WC-type NbN (112̄0) surface [#187], d_slab = 5.9 Å by rVV10 (remark: doubtful: it includes the strain energy of another functional's geometry) → surface energy σ 3.14 J m⁻²
Ca₁₂N₄AsP₃ [#6] by HSE06+D3(BJ) → calculated band gap 2.01 eV
WMoCuAl₅ [#123], Cr_{W}, substituted fraction x = 1/4 by DFT (PBEsol) → unit-cell parameter a 3.747 angstrom, unit-cell parameter c 8.155 angstrom, average of the 12 shortest interatomic distances from the doping site 2.754 angstrom, change in cell volume per atom -0.724 %
SnGe₃Te₄ (010) surface [#8], d_slab = 6.3 Å by MS2 → calculated direct band gap 0.545 eV
CoSn₂ [#140], Al_{Sn}, substituted fraction x = 1/16 by DFT (PBEsol) → D(E) averaged from about 0.4 eV below to about 0.4 eV above E_F 0.549 states/eV per atom
AuScO2 [P63/mmc] by DFT (PBEsol) → calculated band gap 1.84 eV
W [Im-3m], Mo substituting for W, 6.25% Mo by DFT-LDA → unit-cell parameter a 3.141 angstrom, average of the 8 shortest interatomic distances from the doping site 2.718 angstrom, change in cell volume per atom -0.176 %
LiNiAl₂ [#225], neutral V_{Li}, periodic cell with 32 atoms by AM05 → D(E) averaged from about 0.4 eV below to about 0.4 eV above E_F 0.276 states/eV per atom
HT-clinoenstatite MgSiO₃ (001) surface, d_slab = 5.0 Å by PBEsol+D3(BJ) (remark: doubtful: it includes the strain energy of another functional's geometry) → surface energy σ 1.43 J m⁻²
chalcopyrite CdSnAs2 [I-42d], neutral Cd-on-As antisite, 32-atom cell, from the pure elements by DFT (PBEsol) (remark: doubtful) → formation energy E_f 1.12 eV
BiSbSeTe₂, sheet by rVV10 (remark: doubtful) → ionization energy 5.68 eV
BiSbTe₃ [#10] by r2SCAN+D4 → effective mass of electrons 0.10 m₀